formula, functional, remark, nearest Te neighbor distance in the transition-state geometry of the most favorable hop [angstrom], height above the topmost atom of the clean surface at the saddle point of the lowest-barrier hop [angstrom], Bader charge at the saddle point for the most favorable hop [e], magnitude of the Hirshfeld atomic spin population N↑ − N↓ of the adatom at the easiest hop's saddle point [μB]
isolated Ta adatom on single-layer MoTe2, r2SCAN+rVV10, the program warned about an electronic state, 2.67, 1.85, 0.53, 3.30